Computed values

Crystal & Symmetry & Functional & Result \\
\hline
trigonal Pd3Ge2 & P-3m1, #164 & hybrid DFT (HSE06) & volume 16.2 Å³ per atom \\
MgTiCuZn & F-43m & DFT-PBEsol & bulk modulus 103 GPa \\
rhombohedral HgGa4P4S & R3m, #160 & GAM & hole mass (harmonic mean over directions) 0.260 m_e \\
rhombohedral Ti2Ge5C7 & R3m, #160 & r2SCAN+SOC & electron effective mass 0.55 electron masses \\